ωB97M-V/C-PCM//B3LYP-D4 gives the aqueous oxidation of the Si-H bond of Si(OH)2F-H by peracetic acid (3 further explicit waters, etchant at 1 mol/L, multistep oxidation) (remark: this method missed its lab check; probably too high, as this functional overestimates saddles with a long O-O bond) a Gibbs free energy change from the free reactants to the second transition state (H–O bond forms as the Si–H and O–O bonds break) at 25 °C of 103.6 kJ/mol.
HSE06-D3//r2SCAN+rVV10 gives MoCl5 adsorbate on a bare m-HfO2(-111) slab (coverage 0.76 per nm², reacted: split into MoCl4 (on Hf and O) and Cl (on Hf), 1 Mo-Cl bond opened) (remark: not checked against measurements; other products may be lower) a reactive adsorption energy E_ads vs. gas-phase adsorbate (more negative = stronger binding) of -5.06 eV.
LAK with a full core hole on r2SCAN geometries predicts that an O atom (of a hydroxyl; neighbours Ga at 1.97 Å (which has 4 O), Zn at 2.00 Å (4 O), Zn at 2.08 Å (4 O); H at 1.013 Å; 1.01 Å from the defect) at interstitial H (charge +1; as a hydroxyl; nearest metals Ga at 2.5 Å, Zn at 2.6 Å, Zn at 2.6 Å, Zn at 2.7 Å and Zn at 2.7 Å) in a-InGaZnO (In:Ga:Zn = 1:3:2) (convolved with a 1 eV broadening function, energies calibrated on the observed peak of ZnO) (remark: not checked against measurements; a learned potential made the glass) has an O K-edge absorption cross section at the 1st of 2 peaks of 1.05 Mb and an absolute height of the 2nd of 2 peaks in the oxygen K-edge absorption spectrum of 1.31 Mb.
PBEsol + Kubo-Greenwood gives randomly placed Al atoms on Au sites in monoclinic AuAl (No. 11) (Au-site fraction 12%, overall site fraction 6.0/100, no phonons, direction-averaged) (remark: not checked against measurements; the perfect host distorts too; a cell changed shape, which a film might not allow) a ρ_res of 30.0 μΩ-cm and a residual resistivity per unit defect concentration of 5.0 μΩ cm per % of sites.
RPBE predicts that one Ir atom adsorbed on (2×1)-O/Mo(110) with 1/2 ML O at 3-fold hollow sites (remark: the same calculation in r2SCAN+rVV10 missed its lab check on barriers; the adatom is metastable, as it's lower once it enters or rearranges the surface) has a hopping barrier along the easiest diffusion direction of 0.959 eV and an adatom migration barrier for hopping in the second most favorable direction of 1.541 eV.
B2GP-PLYP-D3(BJ)//ωB97X-D3(BJ) gives gaseous SiH2Br (name: bromosilyl radical) (remark: not checked against measurements) an ionization energy without geometry relaxation of 8.66 eV, an EA (vertical) of 1.15 eV, an adiabatic electron affinity (AEA) of 1.89 eV and a vertical detachment energy (VDE) of the anion of 2.55 eV.
PBE0-D3(BJ) on r2SCAN+rVV10 geometries predicts that the reaction Si-O + HF → Si-F + H-O of one molecule with one Si-O bond in low-density non-crystalline SiO2 (scissile bond of 1.63 Å chosen to give a low-energy product, attacked Si center 4-fold coordinated by O, departing O 2-fold by Si with a bond angle of 160°) (remark: the same calculation in r2SCAN+rVV10 missed its lab check on reaction energies; the glass is a bond-switching model) has a ΔrE relative to the infinitely separated molecule and glass, negative if exoergic of -0.79 eV.
harmonic transition-state theory on RPBE//rev-vdW-DF2 gives the reaction NO* → N* + O* on N/Ti-terminated TiN(100) a log10 k_fwd (s⁻¹) at 200 °C of 3.2, a log10 k_fwd (s⁻¹) at 300 °C of 4.9, a log10 k_fwd (s⁻¹) at 400 °C of 6.1 and a log10 of the reverse rate constant in s⁻¹ at 300 °C, per site at unit coverages of -5.8.
ωB97X-D3(BJ) predicts that gaseous BeCl2 (name: beryllium dichloride) has a mode 1 harmonic frequency (4 modes sorted low to high) of 238 1/cm, a mode 2 harmonic frequency (4 modes sorted low to high) of 242 1/cm, a mode 3 harmonic frequency (4 modes sorted low to high) of 398 1/cm and a mode 4 harmonic frequency (4 modes sorted low to high) of 1143 1/cm.
LAK on r2SCAN geometries predicts that a Zn atom (bonded to 4 O; 3.55 Å from the defect) at an O vacancy holding two H (charge +2; as one H on metal and a hydroxyl; the missing O was bonded to 2 In and 1 Ga; nearest metals Ga at 1.8 Å, In at 2.4 Å, Zn at 2.9 Å, In at 3.0 Å and In at 3.7 Å) in amorphous InGaZnO4 (cooled at 270 K/ps) (remark: such values missed their lab check; a learned potential made the glass) has a ⁶⁷Zn quadrupole coupling constant (C_Q) of 29.1 MHz.
binary-encounter-Bethe (BEB) theory on Hartree-Fock orbitals with an ωB97M-V threshold predicts that gaseous MnO2F (name: fluorodioxomanganese) (remark: not checked against measurements; its ionization threshold is unsure; Hartree-Fock's electronic state may differ from DFT's; a ground state's spin is unsure) has a total electron impact ionisation cross-section at 12 eV of 0.00399 Å², a total electron impact ionisation cross-section at 15 eV of 0.0860 Å², a total electron impact ionisation cross-section at 20 eV of 0.743 Å², a total electron impact ionisation cross-section at 30 eV of 2.48 Å², a total electron impact ionisation cross-section at 50 eV of 4.43 Å² and a total electron impact ionisation cross-section at 70 eV of 5.29 Å².
r2SCAN+rVV10 gives isolated Ru atom on a suspended pristine GaSe monolayer (most stable binding configuration) an absolute out-of-plane displacement from the sheet mid-plane of 0.00 Å, a net atomic charge of Ru from Bader analysis of -0.54 e, a site-projected moment of Ru (Hirshfeld scheme) of 0.00 μB, a M_tot of 0 μB, a shortest Ru-Ga distance of 2.48 Å and a shortest Ru-Se distance of 2.67 Å.
a collision-limit estimate on ωB97M(2)//PBE0-D3(BJ) predicts that the gas-phase reaction MgCl(NiPr2) → MgCl + NiPr2 (remark: not checked against measurements) has an upper bound on log10(k∞/s⁻¹) at 200 °C of -13.8, an upper bound on log10(k∞/s⁻¹) at 300 °C of -8.1 and an upper bound on log10(k∞/s⁻¹) at 400 °C of -4.2.
HISS predicts that a Nb_Si center in beta-Si3N4 (No. 176) (total magnetic moment 0 μB for q = -3 and 1 μB for q = -4, metastable configuration at q = -3) (remark: one charge is never the lowest (negative U); an unsure charge correction; such values missed their lab check) has a relaxation energy in charge state -3, from the equilibrium geometry of charge state -4 of 0.80 eV, an electron–phonon coupling strength (Huang–Rhys factor) in charge state -3, from the geometry of charge state -4 of 15, an effective phonon energy at charge -3, -3/-4 configuration coordinate of 45 meV, a relaxation energy in charge state -4, from the equilibrium geometry of charge state -3 of 0.79 eV, an electron–phonon coupling strength (Huang–Rhys factor) in charge state -4, from the geometry of charge state -3 of 15 and an effective phonon energy at charge -4, -3/-4 configuration coordinate of 44 meV.
rev-vdW-DF2 predicts that O absorbed interstitially just under the (111) surface of Cu (least tightly bound of 3 adsorbed O per cell (5.9 per nm²), incorporated at its most favorable site 2.15 to 4.3 Å into the slab, with the others kept on the surface) (remark: metastable, as a structure with another adatom moved lies lower) has a Δr_max of the host atoms (due to all O in the cell) of 0.33 Å and a host deformation energy E_def (per cell, all O atoms combined) of 1.03 eV.
LDA predicts that Hf0.5Zr0.5O2:Ca,Nb (6.25 and 12.5 cat%, respectively) in the monoclinic P21/c phase (fully relaxed, single Hf13Zr13Nb4Ca2O64 SQS) (remark: not checked against measurements) has a total energy relative to the ferroelectric orthorhombic phase (Pca21) of -58.6 meV per formula unit.